Within rev-vdW-DF2, the band of the antisymmetric deformation of CH3 bonded to N (4 modes per cell) at the reacting site after the step SiMe3* → SiMe2* + Me* (earlier: SiMe3(NMe2) dissociates at its bond to NMe2) on bare Al(111) (1.1 nm² cell) (remark: such values missed their lab check in r2SCAN+rVV10; the product may have lower forms) is found to have a harmonic wavenumber (intensity-weighted mean) of 1437 cm-1. the surface step SiI₃OC(CH₃)(CHC(CH₃)(O))* → acac* + SiI₃* on the Co/Si-terminated CoSi₂(110) surface (acac: acetylacetonate) was studied in rev-vdW-DF2 (remark: this method missed its lab check; a lower path, on which other bonds change too, may exist), where its energy of the transition state relative to the gas-phase reactant equals -1.64 eV. the reaction Co(EtCp)2(g) + 14 O2(g) → Co(s) + 14 CO2(g) + 9 H2(g) was studied in ωB97M-V with measured sublimation enthalpies (remark: this method missed its lab check), where its reaction enthalpy at 298 K equals -57.73 eV. Within HSE06 hybrid DFT, oxygen vacancy near the Al₂O₃/Al₀.₂₅Ga₀.₇₅N(0001) interface (a-Al₂O₃/Al₀.₂₅Ga₀.₇₅N(0001) Ga-face, interface 1, 3.1 Å into the a-Al₂O₃, site bonded to 3 Al, EF = E_VBM(Al₀.₂₅Ga₀.₇₅N), O₂ molecule reference) (remark: one site in one model; not checked against measurements) is found to have a formation energy (charge +1) of 3.79 eV and a formation energy (charge 0) of 6.42 eV. An O atom (in C6H18N3O3Zr; bonded to O and C; accepting an H bond from O) of the adsorbed product of the step O-Zr(NMe2)3* + O3 → O-Zr(NMe2)2(NMeCH2-OOOH)* (earlier: Zr(NMe2)4 binds at O-H and loses NMe2 as HNMe2) on α-cristobalite SiO₂(101) slab with single (Q3) silanols at a coverage of 4.9 nm⁻² (θ = 0.61 nm⁻²) was studied in r2SCAN on r2SCAN+rVV10 geometries (remark: the product may have lower forms), where its Bader charge of O (ground state) equals -0.58 e. Tb-substituted polar orthorhombic Hf₀.₅Zr₀.₅O₂ with Tb on 18.8% of cation sites and 4.69% of the O sites vacant to compensate it (zero external stress, random alloy modelled by one Hf₁₃Zr₁₃Tb₆O₆₁ SQS) was studied in r2SCAN meta-GGA (remark: not checked against measurements; the polar phase is strongly distorted; a more distorted form of the stress-free polar phase is lower), where its lattice constant a equals 5.265 Å, its lattice constant b equals 5.147 Å and its lattice constant c equals 5.159 Å. An O atom (bonded to 3 In and 1 Zn; 3.20 Å from the defect) at an O vacancy (charge 0; the missing O was bonded to 2 In and 2 Zn; nearest metals Zn at 1.5 Å, In at 1.9 Å, In at 2.0 Å, Zn at 2.9 Å and Zn at 3.5 Å) in amorphous In-Ga-Zn oxide (In:Ga:Zn = 5:1:3) was studied in r2SCAN meta-GGA (remark: not checked against measurements; a learned potential made the glass; the structure isn't a minimum in HSE06; with the core hole its sign may differ), where its initial-state O 1s binding-energy shift (relative to its element's mean in the defect-free film) equals 0.05 eV and its initial-state O 1s binding-energy shift (relative to the same atom without the defect) equals -0.05 eV. Manganese incorporated on the gallium sublattice complexed with magnesium incorporated on the gallium sublattice in wurtzite gallium nitride [P6₃mc] (charge +1, spin 1, about Cs symmetry, nucleus: Ga with 4 N at 1.89 to 2.06 Å, 3.24 Å from the atom with the most spin, mean of 2 alike) was studied in HSE06 hybrid DFT, where its quadrupole coupling eQVzz/h of ⁶⁹Ga equals 31.3 MHz, its field-gradient asymmetry η equals 0.45, its net spin on the atom (in its Voronoi cell) equals 0.007 electrons, its net s spin on the atom (in its PAW sphere) equals 0.003 electrons, its net p spin on the atom (in its PAW sphere) equals 0.006 electrons and its net d spin on the atom (in its PAW sphere) equals -0.001 electrons. MgZnO₂ (Pmc21) with 6.25% of the Zn sites occupied by Sb (1.3×10²¹ cm⁻³) (ordered alloy, neutral dopants (periodic supercell), pristine r2SCAN lattice, site symmetry Cs, spin-orbit coupling excluded) was studied in HSE06 on r2SCAN geometries (remark: not checked against measurements; another form is close in energy, and other methods may prefer it), where its mean energy of the second-lowest Sb p level in the conduction band (above the valence band edge) equals 6.15 eV, its bottom of the second-lowest Sb p level in the conduction band (above the valence band edge) equals 6.10 eV, its top of the second-lowest Sb p level in the conduction band (above the valence band edge) equals 6.21 eV, its filling of the second-lowest Sb p level in the conduction band equals 0.0 % and its share on Sb of the second-lowest Sb p level in the conduction band equals 35 %. An O atom (bonded to 2 In and 2 Ga; 3.77 Å from the defect) at interstitial H (charge +1; as a hydroxyl; nearest metals Zn at 2.4 Å, Ga at 2.6 Å, In at 2.7 Å, Ga at 2.9 Å and Ga at 3.3 Å) in amorphous In-Ga-Zn oxide (In:Ga:Zn = 1:4:1) was studied in r2SCAN meta-GGA (remark: not checked against measurements; a learned potential made the glass; without the cell's charged background, about 0.2 eV higher per unit of positive charge; with the core hole its sign may differ), where its initial-state O 1s binding-energy shift (relative to its element's mean in the defect-free film) equals -0.14 eV and its initial-state O 1s binding-energy shift (relative to the same atom without the defect) equals 0.01 eV. the gas-phase dissociative ionization e⁻ + BMe2(CH2SiMe3) → BMe(CH2SiMe3) + CH3⁺ + 2 e⁻ was studied in B2GP-PLYP-D3(BJ)//ωB97X-D3(BJ) (remark: not checked against measurements), where its thermochemical threshold energy at 0 K equals 14.09 eV. Within PBEsol on HSE06 geometries, gallium incorporated on the hafnium sublattice complexed with carbon incorporated on the oxygen sublattice in ordered Hf₀.₅Zr₀.₅O₂ [Pc] (polar orthorhombic phase, Hf and Zr in alternate (001) planes, charge 0, spin 1/2, on the O site with 2 Hf and 1 Zr at a mean 2.11 Å, about C1 symmetry, nucleus: Ga with 3 O at 1.83 to 1.97 Å and 1 C at 1.90 Å, part of the defect, 1.9 Å from the atom with the most spin) (remark: this charge is never the stable one) is found to have a quadrupole coupling eQVzz/h of ⁶⁹Ga of -69.8 MHz and a net spin on the atom (in its Voronoi cell) of 0.012 electrons.